Computed values

Task: estimate the DFT-PBE result for SnPbS₂ (space group P4/mmm) (cell parameters taken from PbSnSe₂).
Answer: average nearest-neighbor distance ⟨d_NN⟩ 3.065 Å and average of the 6 shortest interatomic distances from the S site 3.067 Å

Q: What does DFT-PBEsol give for a 2D sheet of GaIn₅Se₆ (in-plane strain: +1%, biaxial)?
A: The average nearest-neighbor distance ⟨d_NN⟩ is 2.599 Å, the out-of-plane distance between the outermost atoms is 5.375 Å, the minimum first-shell coordination distance d_min of Ga is 2.478 Å and the largest Ga–ligand distance in the first coordination shell is 2.616 Å.

Task: estimate the DFT-PBE result for Ag₂LiGe (space group Fm3̄m) (cell parameters taken from LiAg₂In).
Answer: average nearest-neighbor distance ⟨d_NN⟩ 2.876 Å and average of the 8 shortest interatomic distances from the Ge site 2.876 Å

Task: estimate the DFT-PBE result for ThCr2Si2-type Pd₂LaAs₂ (cell parameters taken from SrPd₂As₂).
Answer: average nearest-neighbor distance ⟨d_NN⟩ 2.731 Å and average of the 16 shortest interatomic distances from the La site 3.401 Å

Q: What does rev-vdW-DF2 give for InBNAs (space group P3m1) (cell parameters taken from InBNP)?
A: The average nearest-neighbor distance ⟨d_NN⟩ is 2.095 Å and the average of the 3 shortest interatomic distances from the As site is 2.025 Å.

Task: estimate the DFT-PBE result for Al₃Ga₃P₄As₂ (space group Pmm2) (ε = +2% along [010], all other strain components zero).
Answer: average nearest-neighbor distance ⟨d_NN⟩ 2.418 Å, minimum first-shell coordination distance d_min of Ga 2.410 Å and largest Ga–ligand distance in the first coordination shell 2.472 Å

Task: estimate the DFT-PBEsol result for Sn₂Zn₃Pt₃ (space group Pm) (strained +1.2% in shear between [010] and [100]).
Answer: average nearest-neighbor distance ⟨d_NN⟩ 2.622 Å, minimum first-shell coordination distance d_min of Pt 2.545 Å and largest Pt–ligand distance in the first coordination shell 3.224 Å

Task: estimate the DFT-PBEsol result for Pd₃PtGe₂Ga₂ (space group Pm) (cell parameters taken from Pd₃PtGe₂Si₂).
Answer: average nearest-neighbor distance ⟨d_NN⟩ 2.480 Å and average of the 8 shortest interatomic distances from the Ga site 2.626 Å